First-principles data

detailed balance with unit sticking on r2SCAN+rVV10//rev-vdW-DF2 run on MoO₂F adsorbate on Mo(321) (remark: the same calculation in rev-vdW-DF2 missed its lab check on binding energies) finished: common logarithm of the desorption rate coefficient k_des in s⁻¹ at 200 °C = -51.5, common logarithm of the desorption rate coefficient k_des in s⁻¹ at 300 °C = -39.2, common logarithm of the desorption rate coefficient k_des in s⁻¹ at 400 °C = -30.7
RPBE + defect scattering theory run on ruthenium (P6₃/mmc, No. 194), substitutional osmium dopant (remark: spin-orbit coupling would change it) finished: direction-averaged residual resistivity per atomic percent in the dilute limit = 0.117 μΩ cm per at.%
ωB97X-D3(BJ) run on gaseous AuH⁻, doublet, anion of: gold monohydride finished: Au–H distance = 1.643 Å
RPBE//rev-vdW-DF2 run on cyclo-C(CHCH₃)CHCHCHCH adsorbed on Rh(211) (remark: the same calculation in rev-vdW-DF2 missed its lab check) finished: adsorption energy E_ads (negative = bound) = -1.77 eV, E_form using CH₄ gas and H₂ gas as references = 7.26 eV